Simulation summary

Q: What does PET-OMat-S (machine-learned potential) give for orthorhombic Hf5ZrRu6 (space group Cmmm)?
A: The lowest zone-center optical phonon frequency (negative if imaginary) is 88.16 cm-1.

Task: estimate the PET-MAD-S 1.6 (machine-learned potential) result for trigonal In3AlAs2Sb2 (space group P3m1).
Answer: lowest zone-center optical phonon frequency (negative if imaginary) 30.92 cm-1

Task: estimate the PBEsol result for AgCuIn2S4 (space group I-42m).
Answer: lowest zone-center optical phonon frequency (negative if imaginary) 48.97 cm-1

Task: estimate the PBEsol result for tetragonal Ag5Se4 (space group I4/m).
Answer: lowest zone-center optical phonon frequency (negative if imaginary) 27.79 cm-1

Task: estimate the PBEsol result for In3AsS3 (space group Cm).
Answer: lowest zone-center optical phonon frequency (negative if imaginary) 26.88 cm-1

Task: estimate the PBEsol result for hexagonal Cu11Al (space group P-62m).
Answer: lowest zone-center optical phonon frequency (negative if imaginary) 83.67 cm-1

Task: estimate the PBEsol result for trigonal RbLiSnCl6 (space group P312).
Answer: lowest zone-center optical phonon frequency (negative if imaginary) 45.59 cm-1

Q: What does PBEsol give for Ag3AsS4 (space group I-42m)?
A: The lowest zone-center optical phonon frequency (negative if imaginary) is 12.46 cm-1.